Simulation summary

## tetragonal InPbTe2 (P4/mmm, tetragonal), (110) slab, 9.5 Å thick film
LDA results
remark: doubtful
density of states within about 0.2 eV of the Fermi level: 0.340 states/eV per atom